- S-covered 4H-SiC(11-20) (bare starting surface, 7.5 S nm⁻²), removal of one surface atom as SiS(g), in-plane supercell area: 1.07 nm2: r2SCAN+rVV10 (remark: not checked against measurements; an upper bound) removal energy (at the easiest site found, with any ligands taken from the surface) 5.91 eV
- clean (2×2) adatom-reconstructed Si(111) surface, with rest atoms, after uptake of 3.9 Br atoms/nm², removal of one surface atom as SiBr(g), in-plane supercell area: 1.53 nm2: rev-vdW-DF2//r2SCAN+rVV10 (remark: not checked against measurements; an upper bound) removal energy (at the easiest site found, with any ligands taken from the surface) 4.39 eV